* Cu₂HgRuSe₄ in P2/m, no. 10: r²SCAN+rVV10 volume 19.5 Å³ per atom
* Tl₂In₂Se₃ in P6̄2m, no. 189: HSE06+D3 volume 29.5 Å³ per atom